First-principles data

r2SCAN+D3(BJ)+SOC predicts that Na4RaP2 (R-3m) has a m_e* of 0.15 m₀.
DFT-LDA gives GaSc3AlN5 (P1) (remark: doubtful) a m_e* of 1.36 m₀.
TASK predicts that Al3Tl2P3S3 (Pm) has a m_e* of 0.43 m₀.
OFR2 predicts that In2GaP3 (R3) has a m_e* of 0.09 m₀.
vdW-DF3-opt1 predicts that Sn2SSeTe2 (C2) has a m_e* of 0.08 m₀.
GGA-PBEsol gives Pb4SSe2Te (P-4m2) a m_e* of 0.54 m₀.
r2SCAN meta-GGA gives Sr2Al2Si2P3N3 (P1) a m_e* of 0.48 m₀.
BEEF-vdW gives NaAlSe2 (R-3m) a m_e* of 0.37 m₀.
SG4 predicts that ordered YCl1.5I1.5 (P-6) has a m_e* of 0.92 m₀.
SOGGA predicts that Li6PO5I (F-43m) has a m_e* of 0.52 m₀.
r2SCAN+D3(BJ) predicts that CaAg2SiSe4 (I222) has a m_e* of 0.22 m₀.
r2SCAN meta-GGA gives InAsS4 (I-4) a m_e* of 0.88 m₀.
optB88-vdW predicts that Sr2TeI2 (R-3m) has a m_e* of 0.62 m₀.
optB88-vdW predicts that Ba3PtO4 (I4/mmm) (remark: doubtful) has a m_e* of 0.51 m₀.
r2SCAN meta-GGA predicts that Ca2MgTeO6 (C2/m) has a m_e* of 0.54 m₀.
r2SCAN meta-GGA gives Ag2GeTe3 (Cmc21) (remark: doubtful: the gap is so narrow that the bands may be inverted) a m_e* of 0.06 m₀.